Simulation summary

| compound | case | method | remark | nuclear quadrupole coupling constant C_Q of ¹⁷O [MHz] |
|---|---|---|---|---|
| low-density non-crystalline InGaZnO4 (mass density 4.75 g/cm³) | O atom (bonded to 2 Ga and 1 Zn; 3.00 Å from the defect) at interstitial H (charge +1; as a hydroxyl; nearest metals Ga at 2.4 Å, In at 2.6 Å, Zn at 2.8 Å, Ga at 3.2 Å and Zn at 3.3 Å) | HSE06 on r2SCAN geometries | such values missed their lab check; a learned potential made the glass; the sign means little, as η is near 1 | 5.16 |